Simulation summary

When a neutral vacancy on the Si sublattice in MnP-type palladium monosilicide (Si-rich limit, 32-atom supercell) is calculated with PBE (remark: doubtful: it includes the strain energy of another functional's geometry), the defect formation energy is 0.73 eV.

When a neutral Se-on-S antisite defect in hexagonal Y2SSe2 (P-6m2, hexagonal) (biaxially strained by -1% in the (0001) plane (ordered-cell indices), supercell of 35 atoms, chemical potentials of the pure elements) is calculated with PBEsol, the defect formation energy is 0.90 eV.

When a neutral O vacancy in MgO (Fm-3m) (54-atom cell, Mg-rich) is calculated with PBEsol+D3(BJ), the defect formation energy is 1.28 eV.

We ran r2SCAN+SOC on a neutral S-on-Hg antisite defect in tetragonal ordered Hg0.25Zn0.75S (P-4m2, tetragonal) (biaxially strained by +1.2% in the (001) plane (ordered-cell indices), supercell of 32 atoms, chemical potentials of the pure elements) (remark: doubtful: it includes the strain energy of another functional's geometry) and found that its defect formation energy is 2.45 eV.

When a neutral vacancy on the W sublattice in orthorhombic W2MoSi6 (C222, orthorhombic) (36-site supercell, all Δμ = 0 relative to the elemental phases) is calculated with PET-OMat-S (machine-learned potential), the defect formation energy is 2.30 eV.

When a neutral vacancy on the Y sublattice in tetragonal InYAl2N4 (P-42m, tetragonal) (32-site supercell, all Δμ = 0 relative to the elemental phases) is calculated with PBEsol, the defect formation energy is 8.29 eV.

When a neutral vacancy on the Si sublattice (site 5 of 10) in monoclinic TiCoPd3Si10 (Cm, monoclinic) (45-site supercell, all Δμ = 0 relative to the elemental phases) is calculated with PBE, the defect formation energy is 2.00 eV.

We ran LDA on neutral H in an interstitial position in trigonal ordered In0.5Ga0.5Se (P-3m1, trigonal) (32-site supercell, all Δμ = 0 relative to the elemental phases) (remark: doubtful: it includes the strain energy of another functional's geometry) and found that its defect formation energy is 0.98 eV.

When neutral interstitial W in trigonal ordered W0.5Mo0.5S2 (P-3m1, trigonal) (36-site supercell, all Δμ = 0 relative to the elemental phases) is calculated with r2SCAN+rVV10 (remark: doubtful: it includes the strain energy of another functional's geometry), the defect formation energy is 5.29 eV.

When a neutral Br-on-S antisite defect in demicheleite-(Br) (bismuth sulfide bromide) (24-site supercell, all Δμ = 0 relative to the elemental phases) is calculated with r2SCAN+D3(BJ), the defect formation energy is 0.74 eV.

When a neutral Mo-on-Al antisite (next to 8 Al, 1 Mo and 3 Ti) in TiMoAl6 (C2/m) (24-atom cell, from the pure elements) is calculated with PBEsol, the defect formation energy is 1.32 eV.

We ran r2SCAN+rVV10 on a neutral Ti-on-Zr antisite defect in tetragonal ordered Hf0.25Ti0.25Zr0.5O2 (I-42m, tetragonal) (48-site supercell, all Δμ = 0 relative to the elemental phases) and found that its defect formation energy is 1.52 eV.

We ran PBEsol on a neutral C-on-Si antisite (site 1 of 3) in 6H-SiC (P63mc) (48-atom cell, C-rich) and found that its defect formation energy is 3.24 eV.

We ran PBE on neutral interstitial Si in rhombohedral HfTaSi2 (R-3m, rhombohedral) (28-site supercell, all Δμ = 0 relative to the elemental phases) (remark: doubtful: it includes the strain energy of another functional's geometry) and found that its defect formation energy is 1.94 eV.

We ran PBE on a neutral vacancy on the Pb sublattice in rhombohedral ordered PbS0.5Se0.5 (R-3m, rhombohedral) (28-site supercell, all Δμ = 0 relative to the elemental phases) (remark: doubtful) and found that its defect formation energy is 1.97 eV.

When a neutral N vacancy (next to 4 Ge) in Ge5SiN8 (R-3m) (28-atom cell, from the pure elements) is calculated with SevenNet-l3i5 (machine-learned potential), the defect formation energy is 2.00 eV.

We ran PBE+D3(BJ) on a neutral Zn vacancy (site 1 of 2) in MgZnTe2 (R3m) (32-atom cell, from the pure elements) (remark: doubtful: it includes the strain energy of another functional's geometry) and found that its defect formation energy is 2.64 eV.

We ran PBEsol on a neutral vacancy on the O sublattice (2-fold site) in orthorhombic bismuth antimonate (BiSbO4) (Cmmm, orthorhombic) (24-site supercell, all Δμ = 0 relative to the elemental phases) and found that its defect formation energy is 2.61 eV.

We ran SevenNet-0 (machine-learned potential) on a neutral vacancy on the Ti sublattice in rock-salt titanium mononitride (Fm-3m, cubic) (Ti-rich limit, 32-atom supercell) and found that its defect formation energy is 3.75 eV.

When a neutral C vacancy in Hf3CN2 (P21/m) (24-atom cell, from the pure elements) is calculated with MACE-MPA-0 (machine-learned potential), the defect formation energy is 2.30 eV.

We ran PBE on a neutral Hf vacancy in HfZrN2 (P4/mmm) (under +1% of biaxial strain in the (001) plane, 32-atom cell, from the pure elements) (remark: doubtful: it includes the strain energy of another functional's geometry) and found that its defect formation energy is 2.25 eV.

We ran r2SCAN on a neutral vacancy on the Nd sublattice in a sheet of NdLaTe6 (32-site supercell, all Δμ = 0 relative to the elemental phases) (remark: doubtful: it includes the strain energy of another functional's geometry) and found that its defect formation energy is 7.44 eV.

When a neutral vacancy on the W sublattice in trigonal WVS2Se2 (P3m1, trigonal) (24-site supercell, all Δμ = 0 relative to the elemental phases) is calculated with PBE+D3(BJ), the defect formation energy is 5.30 eV.

We ran PET-OMat-S (machine-learned potential) on a neutral vacancy on the Sc sublattice in tetragonal ordered Sc0.5Al0.5N (P4/mmm, tetragonal) (32-site supercell, all Δμ = 0 relative to the elemental phases) and found that its defect formation energy is 8.98 eV.

When neutral interstitial Al in monoclinic In2Ga3AlN6 (Cm, monoclinic) (36-site supercell, all Δμ = 0 relative to the elemental phases) is calculated with PET-MAD-S 1.6 (machine-learned potential), the defect formation energy is 4.92 eV.

We ran PBEsol on a neutral Sn-on-Ge antisite defect in tetragonal Sn2CGe (P-4m2, tetragonal) (32-site supercell, all Δμ = 0 relative to the elemental phases) (remark: doubtful: it includes the strain energy of another functional's geometry) and found that its defect formation energy is 0.68 eV.

We ran r2SCAN on neutral H in an interstitial position in NiAs-type nickel(II) telluride (P6_3/mmc, hexagonal) (Ni-rich limit, 32-atom supercell) (remark: doubtful: it includes the strain energy of another functional's geometry) and found that its defect formation energy is 1.16 eV.

We ran r2SCAN+D4 on a neutral vacancy on the S sublattice in orthorhombic Sb2SSeI2 (Pmn2_1, orthorhombic) (24-site supercell, all Δμ = 0 relative to the elemental phases) (remark: doubtful: it includes the strain energy of another functional's geometry) and found that its defect formation energy is 1.48 eV.

We ran PBE on a neutral vacancy on the Sn sublattice in rhombohedral PbSnSeTe (R3m, rhombohedral) (28-site supercell, all Δμ = 0 relative to the elemental phases) and found that its defect formation energy is 1.38 eV.

When a neutral Cd-on-S antisite defect in stannite CCdTS (32-site supercell, all Δμ = 0 relative to the elemental phases) is calculated with r2SCAN+rVV10, the defect formation energy is 2.73 eV.

We ran LDA on a neutral vacancy on the Se sublattice in trigonal Cs5AgSe3 (P31m, trigonal) (27-site supercell, all Δμ = 0 relative to the elemental phases) (remark: doubtful: it includes the strain energy of another functional's geometry) and found that its defect formation energy is 2.77 eV.

We ran PBEsol on a neutral Zn-on-Mg antisite defect in orthorhombic Mg2ZnO3 (Immm, orthorhombic) (+1.5% biaxial strain in the (001) plane (cubic {110}), 30-atom supercell, referenced to the pure elements) and found that its defect formation energy is 2.87 eV.